First-principles data

Q: What does HSE06+D3 give for LaAuSb2 (P4/nmm)?
A: The Debye temperature TD is 246 K.